{"formula": "Mg3AlN3", "sg": "P4/mmm", "xc": "TASK", "D(E) averaged from about 0.2 eV below to about 0.2 eV above EF [states/eV per atom]": 0.342}
{"formula": "ZrGaAl2", "sg": "I4/mmm", "xc": "LDA", "D(E) averaged from about 0.2 eV below to about 0.2 eV above EF [states/eV per atom]": 0.309, "mean magnitude of the group velocity on the Fermi surface [10⁵ m/s]": 6.596}
{"formula": "V2Al3", "sg": "P4/m", "case": "using the Ti2Al3 cell parameters", "xc": "LDA", "D(E) averaged from about 0.2 eV below to about 0.2 eV above EF [states/eV per atom]": 0.778}
{"formula": "In3Te4", "sg": "R-3m", "case": "uniaxially strained by -1.5% along [1-100]", "xc": "rev-vdW-DF2", "D(E) averaged from about 0.2 eV below to about 0.2 eV above EF [states/eV per atom]": 0.222}
{"formula": "Hf3Se4Te2", "sg": "P-3m1", "xc": "LDA", "D(E) averaged from about 0.2 eV below to about 0.2 eV above EF [states/eV per atom]": 0.217}
{"formula": "NiNbTe", "sg": "P3m1", "xc": "rVV10", "D(E) averaged from about 0.2 eV below to about 0.2 eV above EF [states/eV per atom]": 0.934, "mean magnitude of the group velocity on the Fermi surface [10⁵ m/s]": 2.518, "Hill shear modulus [GPa]": 24.61, "Young's modulus (Voigt–Reuss–Hill average) [GPa]": 67.95, "C11 [GPa]": 169.8, "C12 [GPa]": 92.59}
{"formula": "ordered Mg0.5Zn0.5Ag", "sg": "Fm-3m", "xc": "vdW-DF-cx", "D(E) averaged from about 0.2 eV below to about 0.2 eV above EF [states/eV per atom]": 0.255, "mean magnitude of the group velocity on the Fermi surface [10⁵ m/s]": 13.68}
{"formula": "AuRhIn2", "sg": "P4/mmm", "xc": "r²SCAN+rVV10+SOC", "D(E) averaged from about 0.2 eV below to about 0.2 eV above EF [states/eV per atom]": 0.391, "mean magnitude of the group velocity on the Fermi surface [10⁵ m/s]": 7.676}
{"formula": "CoCuGa2", "sg": "I-4m2", "xc": "PBEsol+SOC", "D(E) averaged from about 0.2 eV below to about 0.2 eV above EF [states/eV per atom]": 0.370}
{"formula": "ordered Ta0.25Nb0.75", "sg": "P4/nmm", "xc": "HSE06", "D(E) averaged from about 0.2 eV below to about 0.2 eV above EF [states/eV per atom]": 1.229}
{"formula": "In3S", "sg": "R-3m", "case": "using the In3Se cell parameters", "xc": "r2SCAN", "D(E) averaged from about 0.2 eV below to about 0.2 eV above EF [states/eV per atom]": 0.336, "mean magnitude of the group velocity on the Fermi surface [10⁵ m/s]": 8.452, "Drude plasma energy ħω_p averaged over directions [eV]": 5.160, "intraband plasma frequency ωp (E ∥ c) [eV]": 5.214, "ρ × λ (directional average) [10⁻¹⁶ Ω m²]": 17.30, "product of resistivity and electron mean free path in the ab plane [10⁻¹⁶ Ω m²]": 18.11}
{"formula": "Cd2PtAg", "sg": "P4/mmm", "xc": "LDA+SOC", "D(E) averaged from about 0.2 eV below to about 0.2 eV above EF [states/eV per atom]": 0.301}
{"formula": "Sr2CuZn", "sg": "R3m", "case": "using the Ba2CuZn cell parameters", "xc": "rVV10", "D(E) averaged from about 0.2 eV below to about 0.2 eV above EF [states/eV per atom]": 0.683, "mean magnitude of the group velocity on the Fermi surface [10⁵ m/s]": 5.090}
{"formula": "CsNaSn2Sb2", "sg": "P-3m1", "xc": "vdW-DF-cx", "D(E) averaged from about 0.2 eV below to about 0.2 eV above EF [states/eV per atom]": 0.483}
{"formula": "InGa3AsSb3", "sg": "R3m", "case": "-4.5% biaxial (0001) strain at constant perpendicular cell length", "xc": "r2SCAN", "D(E) averaged from about 0.2 eV below to about 0.2 eV above EF [states/eV per atom]": 0.040, "strain energy [meV atom⁻¹]": 52.24, "⟨σ∥⟩ (tension positive) [GPa]": -7.140}
{"formula": "Mg3Ga", "sg": "I4/mmm", "xc": "LDA", "D(E) averaged from about 0.2 eV below to about 0.2 eV above EF [states/eV per atom]": 0.398, "mean magnitude of the group velocity on the Fermi surface [10⁵ m/s]": 10.25}